Calculated properties

Task: estimate the WC result for As substituting for O (2-fold site) in Ba5Cr5O14 in P-3m1 (1 in 14) (remark: not the ground state).
Answer: M$_{tot}$ per cell 11 μ_B and maximum local spin moment 2.009 μ_B

Q: What does r2SCAN+rVV10 give for the point defect Zn$_{Cu}$ in sulvanite-type VCu$_3$Se$_4$ (1/12 substitution)?
A: The M$_{tot}$ per cell is 1 μ_B and the maximum local spin moment is 0.715 μ_B.

Q: What does r2SCAN+rVV10 give for the point defect W$_{V}$ in V$_2$CaO$_5$ in Pmmn (1/8 substitution) (remark: doubtful)?
A: The M$_{tot}$ per cell is 0.148 μ_B and the maximum local spin moment is 0.927 μ_B.

Task: estimate the r²SCAN result for the point defect Pt$_{B}$ in cubic BN (1/27 substitution).
Answer: M$_{tot}$ per cell 3 μ_B

Task: estimate the LDA+U result for the point defect Gd$_{La}$ in orthorhombic TaLaO$_4$ (1/4 substitution).
Answer: M$_{tot}$ per cell 7 μ_B and maximum local spin moment 6.859 μ_B

Task: estimate the GGA-PBEsol result for the point defect Mo$_{V}$ in V$_3$Ti$_7$Si$_6$ in P$\bar{6}$2m (1/6 substitution) (remark: doubtful).
Answer: M$_{tot}$ per cell 2.165 μ_B

Task: estimate the AM05 result for a neutral Li interstitial in TlHgInCl6 in P312 (27-atom cell) (remark: doubtful: the moment doesn't fit the electron count, so bands are partly filled on this k-mesh).
Answer: M$_{tot}$ per cell 0.750 μ_B and maximum local spin moment 0.097 μ_B

Task: estimate the HLE16 result for the point defect Ru$_{Al}$ in chalcopyrite AlAgS$_2$ (1/10 substitution).
Answer: M$_{tot}$ per cell 0.998 μ_B and maximum local spin moment 0.789 μ_B